{"formula": "AlCpI2 adsorbed on Al/Sc-terminated Al3Sc(111)", "xc": "rev-vdW-DF2", "shortest bond from adsorbate Al to surface Al [Å]": 2.59, "d(Al_ads–Sc_surf), shortest [Å]": 3.19, "d(C_ads–Sc_surf), shortest [Å]": 2.69, "d(I_ads–Sc_surf), shortest [Å]": 3.04, "largest C-C bond length inside the adsorbate [Å]": 1.46, "intramolecular Al–C bond length of the adsorbed species [Å]": 2.09}